HSE predicts that Nb at the Zr position paired with La at the Zr position (Nb_Zr–La_Zr) in monoclinic zirconium(IV) oxide (charge -1, spin 1/2, about C1 symmetry, nucleus: O with 1 Nb at 1.98 Å, 1 Zr at 2.01 Å and 1 La at 2.27 Å, 1.98 Å from the atom with the most spin) has a ¹⁷O Fermi contact term of 2.24 MHz, an anisotropic ¹⁷O hyperfine coupling constant b (A∥ = a + 2b) of -1.84 MHz, an electric quadrupole interaction constant eQV_zz/h of O-17 of 2.15 MHz, a η of 0.63, a spin-up minus spin-down electron count in the atom's Voronoi cell of 0.010 electrons and a Np↑ − Np↓ in the atom's PAW sphere of -0.005 electrons.

r2SCAN on HSE06 geometries predicts that Ge on Si's site next to interstitial Na in α-quartz SiO2 in P3221 (charge 0, spin 1/2, about C1 symmetry, nucleus: O with 1 Si at 1.60 Å, 1 Ge at 1.85 Å and 1 Na at 2.19 Å, 1.85 Å from the atom with the most spin) (remark: this charge is never the stable one; in a test radical the isotropic part was over 25% off the all-electron value) has a ¹⁷O Fermi contact term of -32.3 MHz and an anisotropic ¹⁷O hyperfine coupling constant b (A∥ = a + 2b) of -4.87 MHz.

PBEsol on HSE06 geometries gives Si at the Ge position paired with Al at the Ge position (Si_Ge–Al_Ge) in rutile germanium(IV) oxide in #136 (charge 0, spin 1/2, about Cs symmetry, nucleus: O with 1 Si at 1.78 Å and 2 Ge at 1.90 to 1.95 Å, 2.54 Å from the atom with the most spin, mean of 2 alike) a ¹⁷O Fermi contact term of -2.09 MHz, an anisotropic ¹⁷O hyperfine coupling constant b (A∥ = a + 2b) of -6.57 MHz, an electric quadrupole interaction constant eQV_zz/h of O-17 of 6.60 MHz and a spin-up minus spin-down electron count in the atom's Voronoi cell of 0.038 electrons.

r2SCAN on HSE06 geometries predicts that Sr on Hf's site next to interstitial Cu in monoclinic HfO2 in P21/c (charge 0, spin 1/2, about C1 symmetry, nucleus: O with 1 Cu at 1.93 Å and 3 Hf at 2.12 to 2.21 Å, 1.93 Å from the atom with the most spin) (remark: in a test radical the isotropic part was over 25% off the all-electron value) has a ¹⁷O Fermi contact term of -44.3 MHz and an anisotropic ¹⁷O hyperfine coupling constant b (A∥ = a + 2b) of -18.4 MHz.

PBEsol on HSE06 geometries gives interstitial O paired with Ga at the Al position (O_i–Ga_Al) in α-aluminum(III) oxide in #167 (charge +1, spin 1/2, about C1 symmetry, nucleus: O with 4 Al at 1.85 to 2.05 Å, 2.26 Å from the atom with the most spin) a ¹⁷O Fermi contact term of -20.6 MHz, an anisotropic ¹⁷O hyperfine coupling constant b (A∥ = a + 2b) of -23.1 MHz, an electric quadrupole interaction constant eQV_zz/h of O-17 of 1.18 MHz and a spin-up minus spin-down electron count in the atom's Voronoi cell of 0.140 electrons.

DD-PBE0 on HSE06 geometries predicts that Mg on Hf's site next to Si on Hf's site in HfZrO4 in Pc (polar orthorhombic phase, Hf and Zr in alternate (001) planes, charge -1, spin 1/2, about C1 symmetry, nucleus: O with 1 Hf at 2.04 Å, 1 Zr at 2.15 Å and 1 O at 2.34 Å, with the most spin) (remark: this charge is never the stable one) has a ¹⁷O Fermi contact term of -39.7 MHz, an anisotropic ¹⁷O hyperfine coupling constant b (A∥ = a + 2b) of -113 MHz, an electric quadrupole interaction constant eQV_zz/h of O-17 of -12.1 MHz and a spin-up minus spin-down electron count in the atom's Voronoi cell of 0.727 electrons.

DD-PBE0 on HSE06 geometries predicts that Ge on Y's site next to N on O's site in cubic Y2O3 in Ia-3 (charge -1, spin 1/2, on the Y site with 6 O at a mean 2.28 Å, about C1 symmetry, nucleus: O with 3 Y at 2.15 to 2.21 Å, 2.84 Å from the atom with the most spin) (remark: this charge is never the stable one) has a ¹⁷O Fermi contact term of -10.7 MHz, an anisotropic ¹⁷O hyperfine coupling constant b (A∥ = a + 2b) of -2.31 MHz, an electric quadrupole interaction constant eQV_zz/h of O-17 of 0.84 MHz and a spin-up minus spin-down electron count in the atom's Voronoi cell of 0.019 electrons.

DD-PBE0 on HSE06 geometries gives Tc at the Ti position (Tc_Ti) in tetragonal strontium titanium trioxide in #140 (charge -1, spin 1, about C2h symmetry, nucleus: O with 2 Ti at 1.92 to 1.98 Å and 3 Sr at 2.74 to 2.78 Å, 4.39 Å from the atom with the most spin, mean of 4 alike) (remark: some of the distortion may be the host's own) a ¹⁷O Fermi contact term of -0.62 MHz, an anisotropic ¹⁷O hyperfine coupling constant b (A∥ = a + 2b) of -0.36 MHz, an electric quadrupole interaction constant eQV_zz/h of O-17 of -0.96 MHz and a spin-up minus spin-down electron count in the atom's Voronoi cell of 0.001 electrons.

r2SCAN on HSE06 geometries predicts that Cl at the O position paired with C at the O position (Cl_O–C_O) in β-gallium sesquioxide in #12 (charge 0, spin 1/2, on the O site with 3 Ga at a mean 1.91 Å and the O site with 4 Ga at a mean 2.01 Å, about Cs symmetry, nucleus: O with 4 Ga at 1.86 to 2.14 Å, 2.79 Å from the atom with the most spin, mean of 2 alike) (remark: this charge is never the stable one; in a test radical the isotropic part was over 25% off the all-electron value) has a ¹⁷O Fermi contact term of -15.6 MHz and an anisotropic ¹⁷O hyperfine coupling constant b (A∥ = a + 2b) of -5.93 MHz.